{"formula": "Ge2SbTe4", "sg": "C2/m", "xc": "r2SCAN+rVV10, with faces that a learned potential relaxed and DFT didn't", "formation energy of a 5 nm nanoparticle from MLIP-relaxed slabs (no DFT relaxation) [eV per atom]": 0.070}
{"formula": "BiMoO4", "sg": "P-1", "xc": "r2SCAN, with faces that a learned potential relaxed and DFT didn't", "formation energy of a 5 nm nanoparticle from MLIP-relaxed slabs (no DFT relaxation) [eV per atom]": -1.702}
{"formula": "SmFe2Co2B", "sg": "Cmm2", "case": "face: (0 0 1)", "xc": "r2SCAN, with faces that a learned potential relaxed and DFT didn't", "formation energy of a 5 nm nanoparticle from MLIP-relaxed slabs (no DFT relaxation) [eV per atom]": 0.049}
{"formula": "Li2Pd2H", "sg": "P4/mmm", "case": "face: (0 0 1)", "xc": "r2SCAN, with faces that a learned potential relaxed and DFT didn't", "formation energy of a 5 nm nanoparticle from MLIP-relaxed slabs (no DFT relaxation) [eV per atom]": -0.283}
{"formula": "MgCrO4", "sg": "Cmcm", "xc": "r2SCAN+rVV10, with faces that a learned potential relaxed and DFT didn't", "formation energy of a 5 nm nanoparticle from MLIP-relaxed slabs (no DFT relaxation) [eV per atom]": -2.247}
{"formula": "ZnZrNb2O8", "sg": "P2", "xc": "r2SCAN, with faces that a learned potential relaxed and DFT didn't", "formation energy of a 5 nm nanoparticle from MLIP-relaxed slabs (no DFT relaxation) [eV per atom]": -2.786}
{"formula": "Ba2IrO4", "sg": "I4/mmm", "case": "face: (0 0 1)", "xc": "r2SCAN+rVV10, with faces that a learned potential relaxed and DFT didn't", "formation energy of a 5 nm nanoparticle from MLIP-relaxed slabs (no DFT relaxation) [eV per atom]": -2.077}
{"formula": "Ba8Nb7O24", "sg": "P3m1", "xc": "r2SCAN, with faces that a learned potential relaxed and DFT didn't", "formation energy of a 5 nm nanoparticle from MLIP-relaxed slabs (no DFT relaxation) [eV per atom]": -3.028}
{"formula": "BaSi4O9", "sg": "P-6c2", "case": "face: (1 1 2)", "xc": "r2SCAN, with faces that a learned potential relaxed and DFT didn't", "formation energy of a 5 nm nanoparticle from MLIP-relaxed slabs (no DFT relaxation) [eV per atom]": -2.961}
{"formula": "velikite (Cu2HgSnS4)", "case": "face: (0 0 1)", "xc": "r2SCAN+rVV10, with faces that a learned potential relaxed and DFT didn't", "formation energy of a 5 nm nanoparticle from MLIP-relaxed slabs (no DFT relaxation) [eV per atom]": -0.294}
{"formula": "Ti5Co3", "sg": "P4/mmm", "xc": "r2SCAN, with faces that a learned potential relaxed and DFT didn't", "formation energy of a 5 nm nanoparticle from MLIP-relaxed slabs (no DFT relaxation) [eV per atom]": -0.032}
{"formula": "ZnIn2SnO6", "sg": "R3", "xc": "r2SCAN, with faces that a learned potential relaxed and DFT didn't", "formation energy of a 5 nm nanoparticle from MLIP-relaxed slabs (no DFT relaxation) [eV per atom]": -1.626}
{"formula": "m-hafnium dioxide", "xc": "r2SCAN, with faces that a learned potential relaxed and DFT didn't", "formation energy of a 5 nm nanoparticle from MLIP-relaxed slabs (no DFT relaxation) [eV per atom]": -3.650}
{"formula": "KBrF4 (potassium tetrafluorobromate(III))", "sg": "I4/mcm", "case": "face: (0 0 1)", "xc": "r2SCAN+U, with faces that a learned potential relaxed and DFT didn't", "formation energy of a 5 nm nanoparticle from MLIP-relaxed slabs (no DFT relaxation) [eV per atom]": -1.724}
{"formula": "yavapaiite-type SrGe(PO4)2", "sg": "C2/m", "xc": "r2SCAN+rVV10, with faces that a learned potential relaxed and DFT didn't", "formation energy of a 5 nm nanoparticle from MLIP-relaxed slabs (no DFT relaxation) [eV per atom]": -2.509}
{"formula": "K2NaGaAs2", "sg": "Ibam", "xc": "r2SCAN+rVV10, with faces that a learned potential relaxed and DFT didn't", "formation energy of a 5 nm nanoparticle from MLIP-relaxed slabs (no DFT relaxation) [eV per atom]": -0.564}
{"formula": "CaGe2O5", "sg": "P-1", "xc": "r2SCAN+rVV10, with faces that a learned potential relaxed and DFT didn't", "formation energy of a 5 nm nanoparticle from MLIP-relaxed slabs (no DFT relaxation) [eV per atom]": -2.233}
{"formula": "In4As3S", "sg": "I-42m", "case": "face: (0 0 1)", "xc": "r2SCAN+rVV10, with faces that a learned potential relaxed and DFT didn't", "formation energy of a 5 nm nanoparticle from MLIP-relaxed slabs (no DFT relaxation) [eV per atom]": -0.224}
{"formula": "K6OTe2", "sg": "P-3m1", "xc": "r2SCAN+rVV10, with faces that a learned potential relaxed and DFT didn't", "formation energy of a 5 nm nanoparticle from MLIP-relaxed slabs (no DFT relaxation) [eV per atom]": -1.158}
{"formula": "RbNaZnP2O7", "sg": "P21/c", "xc": "r2SCAN, with faces that a learned potential relaxed and DFT didn't", "formation energy of a 5 nm nanoparticle from MLIP-relaxed slabs (no DFT relaxation) [eV per atom]": -2.296}
{"formula": "Sc3AlO6", "sg": "R-3", "xc": "r2SCAN, with faces that a learned potential relaxed and DFT didn't", "formation energy of a 5 nm nanoparticle from MLIP-relaxed slabs (no DFT relaxation) [eV per atom]": -3.570}
{"formula": "K2TeSe2", "sg": "Cmc21", "xc": "r2SCAN+rVV10, with faces that a learned potential relaxed and DFT didn't", "formation energy of a 5 nm nanoparticle from MLIP-relaxed slabs (no DFT relaxation) [eV per atom]": -0.905}
{"formula": "Yb2Te5O13", "sg": "P-1", "xc": "r2SCAN, with faces that a learned potential relaxed and DFT didn't", "formation energy of a 5 nm nanoparticle from MLIP-relaxed slabs (no DFT relaxation) [eV per atom]": -1.666}
{"formula": "ScAl2Ge", "sg": "I4/mmm", "xc": "r2SCAN+rVV10, with faces that a learned potential relaxed and DFT didn't", "formation energy of a 5 nm nanoparticle from MLIP-relaxed slabs (no DFT relaxation) [eV per atom]": -0.271}
{"formula": "Fe3CrV4O16", "sg": "C2", "xc": "r2SCAN+U, with faces that a learned potential relaxed and DFT didn't", "formation energy of a 5 nm nanoparticle from MLIP-relaxed slabs (no DFT relaxation) [eV per atom]": -2.057}
{"formula": "Li2CuO2 (dilithium cuprate)", "sg": "Immm", "xc": "r2SCAN, with faces that a learned potential relaxed and DFT didn't", "formation energy of a 5 nm nanoparticle from MLIP-relaxed slabs (no DFT relaxation) [eV per atom]": -1.486}
{"formula": "AlGeSe", "sg": "R-3m", "xc": "r2SCAN+rVV10, with faces that a learned potential relaxed and DFT didn't", "formation energy of a 5 nm nanoparticle from MLIP-relaxed slabs (no DFT relaxation) [eV per atom]": -0.479}
{"formula": "CaMn8O16", "sg": "Pc", "xc": "r2SCAN+U, with faces that a learned potential relaxed and DFT didn't", "formation energy of a 5 nm nanoparticle from MLIP-relaxed slabs (no DFT relaxation) [eV per atom]": -1.922}
{"formula": "Bi3O2F5", "sg": "Pnma", "xc": "r2SCAN, with faces that a learned potential relaxed and DFT didn't", "formation energy of a 5 nm nanoparticle from MLIP-relaxed slabs (no DFT relaxation) [eV per atom]": -2.163}
{"formula": "HfPtGa", "sg": "P-62c", "xc": "r2SCAN, with faces that a learned potential relaxed and DFT didn't", "formation energy of a 5 nm nanoparticle from MLIP-relaxed slabs (no DFT relaxation) [eV per atom]": -0.751}
{"formula": "Al2IrO6", "sg": "P42/mnm", "xc": "r2SCAN, with faces that a learned potential relaxed and DFT didn't", "formation energy of a 5 nm nanoparticle from MLIP-relaxed slabs (no DFT relaxation) [eV per atom]": -2.018}
{"formula": "RbGaSe2", "sg": "C2/c", "xc": "r2SCAN+rVV10, with faces that a learned potential relaxed and DFT didn't", "formation energy of a 5 nm nanoparticle from MLIP-relaxed slabs (no DFT relaxation) [eV per atom]": -1.039}